Computed values

With r²SCAN-D4/SMD//B3LYP-D4, we obtain for the solution reaction HF + SiF3(OHf(OH)3) → SiF4 + Hf(OH)4 (solvent: water) (1 mol dm⁻³ in pure water, undissociated forms, no explicit solvent) (remark: checked against only a few measurements; the continuum hydrates HF too weakly) a reaction Gibbs energy Δ_rG at 25 °C of 11.5 kJ mol⁻¹.

With DLPNO-CCSD(T)/CBS//B3LYP-D4 plus ωB97M-V/SMD solvation, we obtain for the reaction H2O + Si(OH)3(SiH2SiH3) → Si(OH)4 + Si2H6 in aqueous solution (1 mol dm⁻³ in pure water, undissociated forms, no explicit solvent) (remark: checked against only a few measurements) a reaction Gibbs energy Δ_rG at 25 °C of -123.1 kJ mol⁻¹.

Calculations on the aqueous reaction CH3C(O)OOH + H16GeOSi9 (SMILES O[Si]12[SiH2][SiH]3[SiH2][SiH]([SiH2][SiH]([SiH2]3)[GeH2]1)[SiH2]2) → CH3COOH + H16GeO2Si9 (SMILES O[Si]12[O][GeH2][SiH]3[SiH2][SiH]([SiH2][SiH]([SiH2]3)[SiH2]1)[SiH2]2) (1 mol dm⁻³ in pure water, undissociated forms, no explicit solvent) with PBE0-D3(BJ)/SMD//B3LYP-D4 (remark: checked against only a few measurements) yield a reaction Gibbs energy Δ_rG at 25 °C of -404.5 kJ mol⁻¹.

With PBE0-D3(BJ)/SMD//B3LYP-D4, we obtain for the reaction SiF3(NHCH3) + HF → CH3(NH2) + SiF4 in aqueous solution (1 mol dm⁻³ in pure water, undissociated forms, no explicit solvent) (remark: checked against only a few measurements; the continuum hydrates HF too weakly) a reaction Gibbs energy Δ_rG at 25 °C of -47.2 kJ mol⁻¹.

Calculations on the reaction NH2OH + GeH(GeH3)3 → GeH(GeH3)2(ONH2) + GeH4 in aqueous solution (1 mol dm⁻³ in pure water, undissociated forms, no explicit solvent) with LC-ωPBE-D3(BJ)/SMD//B3LYP-D4 (remark: checked against only a few measurements) yield a reaction Gibbs energy Δ_rG at 25 °C of 24.4 kJ mol⁻¹.

With ωB97M-V/C-PCM//B3LYP-D4, we obtain for the reaction Si(NH2)(OSiH3)2(NHSiH3) + H2O2 → SiH3(NH2) + Si(NH2)(OOH)(OSiH3)2 in aqueous solution (1 mol dm⁻³ in pure water, undissociated forms, no explicit solvent) (remark: checked against only a few measurements) a reaction Gibbs energy Δ_rG at 25 °C of -19.2 kJ mol⁻¹.

With r²SCAN-D4/SMD//B3LYP-D4, we obtain for the aqueous reaction Si(CH3)2(OSiH3)(CH2CH3) + H2O → Si(OH)(CH3)2(CH2CH3) + SiH3(OH) (undissociated molecules at 1 mol/L in pure water, no explicit solvent) (remark: checked against only a few measurements) a reaction Gibbs energy Δ_rG at 25 °C of 7.6 kJ mol⁻¹.

With DLPNO-CCSD(T)/CBS//B3LYP-D4 plus ωB97M-V/SMD solvation, we obtain for the reaction HOCl + SiH(OH)2(GeH3) → HCl + SiH(OH)2(OGeH3) in aqueous solution (1 mol dm⁻³ in pure water, undissociated forms, no explicit solvent) (remark: checked against only a few measurements) a reaction Gibbs energy Δ_rG at 25 °C of -391.4 kJ mol⁻¹.